BiTaSe4 (C2/m) (on the lattice of BiTaS4) was studied in rev-vdW-DF2, where its density of electronic states g(E) within roughly 0.2 eV on either side of the Fermi level equals 0.211 states/eV per atom.

Within AM05, Mn4FePtNi4 (P4/m) is found to have a magnetic moment of 2.05 μ_B/atom.

Within LDA, PuRu2 (P6_3/mmc) is found to have a magnetic moment of 1.38 μ_B/atom.

Zn4S2SeTe (Aem2) was studied in HSE06, where its total energy with respect to the I-42m-ordered phase equals -7.499 meV/atom.

Within PBEsol, Cr3SnO8 (P2) is found to have an average volume per atom of 9.9 Å³/atom.

CuTiNS (R-3m) (at 8 GPa) was studied in PET-OMat-S (machine-learned potential), where its average volume per atom equals 12.3 Å³/atom.

Pb3Si4C2Ge5 (R3m) (at the lattice parameters of Sn3Si4C2Ge5) was studied in LDA, where its calculated bandgap equals 0.00 eV.

Within rev-vdW-DF2, HgCdSTe (R3m) is found to have a lowest ω_opt(Γ) (< 0 if imaginary) of 15.28 cm⁻¹.

Mo2Ti2S3Te5 (P3m1) was studied in r2SCAN, where its density of electronic states g(E) within roughly 0.4 eV on either side of the Fermi level equals 0.374 states/eV per atom.

Within PBEsol, Sr4AsBr5 (C2/m) is found to have a transverse acoustic velocity v_T in polycrystalline form of 1.596 km s⁻¹ and a Debye temperature from elastic wave velocities of 160.8 K.

Within PBEsol, Ba2SrTi3O9 (Amm2) (-4.5% biaxial strain in (010), no Poisson relaxation) is found to have an electron effective mass of 0.51 m_e.

AgCl3 (R-3m) was studied in LAK, where its average volume per atom equals 27.3 Å³/atom.

Within optPBE-vdW, BaPd2As2 (C2/m) (at 3 GPa) is found to have an average volume per atom of 21.2 Å³/atom.

Within PBEsol+DMFT, LaMnRuP2 (F222) is found to have a calculated bandgap of 0.00 eV.

Ni3In (P63/mmc) (at 4 GPa) was studied in r2SCAN, where its relative volume change equals -2.220 %.

Within LAK, MgAlNO (Pmc2_1) is found to have an electron effective mass of 0.33 m_e.

Within rSCAN, Ni2Pd4Co3In3 (P3m1) is found to have a density of electronic states g(E) within roughly 0.4 eV on either side of the Fermi level of 0.660 states/eV per atom, a near-E_F spin polarization of -38.17 % and a largest single-site spin moment (m_max) of 2.087 μ_B.

AuSbTe2 (Amm2) was studied in PBEsol, where its E_form equals -0.08 eV per atom.

Within PBEsol+D3, MgCd5S6 (C222) is found to have an average volume per atom of 24.0 Å³/atom.

Ga4AlAs3Sb2 (Imm2) (at 2 GPa) was studied in HLE16, where its hole conductivity effective mass (directional harmonic mean) equals 0.118 m_e.

Within HSE06, K5AgO2Se (P4/mmm) (at the lattice parameters of K5AgO2Po) is found to have a calculated bandgap of 2.59 eV.

Within PBEsol, Ta3B2 (P4/mbm) (-1.5% (110) biaxial strain) is found to have an average volume per atom of 12.2 Å³/atom.

MnZn (P4/mmm) was studied in MACE-MPA-0 (machine-learned potential), where its E_form equals 0.02 eV per atom.

InSc3O6 (Cm) was studied in TPSS, where its hole conductivity effective mass (directional harmonic mean) equals 2.685 m_e.

Cu4Ni2SiGeO10 (Cm) (ε_[001] = +0.75%, uniaxial) was studied in r2SCAN, where its calculated bandgap equals 0.50 eV.

Within PBEsol, B20 RuGe (ε_[001] = -0.75%, uniaxial) is found to have a strong-absorption onset (α = 10 μm⁻¹) of 0.312 eV, a reflectance at 589 nm of 53.19 %, a refractive index at 589 nm of 4.336, an extinction coefficient k at 589 nm of 2.929, a refractive index at 193 nm of 2.409 and an extinction coefficient k at 193 nm of 2.889.

Within HSEsol, La3Au3AsP2H3 (R3) is found to have a calculated minimum direct band gap of 0.742 eV.

hexagonal Ga2S3 (P61) was studied in GW (G0W0@r2SCAN), where its calculated minimum direct band gap equals 3.383 eV. As measured, Ga2S3 (Cc) has a band gap of 2.8 eV.

Mo3VSe4Te4 (Pm) (-4.5% uniaxial deformation along [010], cell otherwise fixed) was studied in rev-vdW-DF2, where its density of electronic states g(E) within roughly 0.4 eV on either side of the Fermi level equals 0.410 states/eV per atom, its strain energy equals 19.50 meV/atom and its applied uniaxial stress (σ > 0 for tension) equals -6.345 GPa.

Within rev-vdW-DF2, WMo2O8 (P-3m1) (+3% (001) biaxial strain) is found to have an average volume per atom of 15.3 Å³/atom.

Hf4Fe4Cu2Rh2AlIn3 (Fmm2) (-1% biaxial strain in the (001) plane) was studied in HSE12s, where its density of electronic states g(E) within roughly 0.4 eV on either side of the Fermi level equals 0.245 states/eV per atom, its near-E_F spin polarization equals 11.68 % and its largest single-site spin moment (m_max) equals 2.896 μ_B.

Within HSE06+D3, C4H6N6O3 (C2/c) (at 1 GPa) is found to have a calculated bandgap of 3.46 eV.